First-principles data

1. fcc Rh(111) / Ti-terminated C49 TiSi2(010) junction, listed bottom to top, common cell with 12:6 surface unit cells, peak strain 1.8%, successive crystals' close-packed directions rotated 14°: LAK + Landauer transport (remark: the same calculation in r2SCAN missed its lab check on sharp joins of pure metals; an idealized interface) specific resistance 7.54 fΩ m², ⟨R⟩ for electrons impinging from the bottom Rh lead 95.6 %, average reflection probability of electrons arriving from the overlying TiSi₂ 54.2 %, Landauer conductance per unit area 0.09924 ×10¹⁵ S/m²
2. the Σ9 (110)/(-7-78)[1-10] asymmetric tilt grain boundary in bcc Ta: r2SCAN + Landauer transport (remark: this method missed its lab check; may depend on the cell's size; may not be converged) specific resistance 1.15 fΩ m², mean electron reflection probability 66.4 %, Landauer conductance per unit area 0.5757 ×10¹⁵ S/m²